Q: What does MACE-MPA-0 (machine-learned potential) give for BeCu4S5 (space group R3m, no. 160) ((11-20) in-plane biaxial strain of +1%)?
A: The strain energy per atom is 1.336 meV/atom and the mean in-plane stress (negative in compression) is 1.235 GPa.

Q: What does DFT (r2SCAN) give for AgCuAu3Sn3 (space group P3m1, no. 156) ((10-10) in-plane biaxial strain of +3%) (remark: doubtful)?
A: The strain energy per atom is 7.736 meV/atom.

Task: estimate the PET-OMat-S (machine-learned potential) result for CsPbBr3 (space group Cmcm, no. 63) (-2% uniaxial strain parallel to [100]).
Answer: strain energy per atom 1.093 meV/atom and longitudinal stress in uniaxial tension (+) or compression (−) -0.428 GPa

Q: What does MACE-MPA-0 (machine-learned potential) give for MnZnGa4O8 (space group F-43m, no. 216) ((111) in-plane biaxial strain of -2%)?
A: The strain energy per atom is 8.777 meV/atom and the mean in-plane stress (negative in compression) is -6.496 GPa.

Task: estimate the PET-OMat-S (machine-learned potential) result for ordered Ba1.5Sr0.5GeO3 (space group P-3m1, no. 164) ((10-10) in-plane biaxial strain of -1%).
Answer: strain energy per atom -0.314 meV/atom and mean in-plane stress (negative in compression) -0.293 GPa

Q: What does DFT (r2SCAN) give for ordered InP0.5As0.5 (space group Pm, no. 6) ((100) in-plane biaxial strain of +1.5%)?
A: The strain energy per atom is 4.385 meV/atom and the mean in-plane stress (negative in compression) is 1.716 GPa.

Q: What does EAM (force field) give for Fe5Co3NiPd (space group Cm, no. 8) (+1.5% axial strain along [010] at fixed cross-section)?
A: The strain energy per atom is 2.400 meV/atom and the longitudinal stress in uniaxial tension (+) or compression (−) is 4.274 GPa.

Q: What does DFT (r2SCAN) give for chalcopyrite AgGaS2 (space group I-42d, no. 122) (+3% uniaxial strain parallel to [100])?
A: The strain energy per atom is 2.386 meV/atom and the longitudinal stress in uniaxial tension (+) or compression (−) is 1.262 GPa.